{"formula": "Ag2 Au1 Sc1", "sg": "P4mm, #99", "xc": "SevenNet-0 (machine-learned potential)", "volume [Å³/atom]": 19.0}
{"formula": "Ge3 Ti2 Zn1", "sg": "Amm2, #38", "case": "+1% biaxial strain in the (100) plane", "xc": "DFT-HSE06", "density of states within about 0.2 eV of the Fermi level [states/eV per atom]": 0.391, "energy relative to the unstrained cell [meV/atom]": 2.065, "mean in-plane stress, positive in tension [GPa]": 2.053}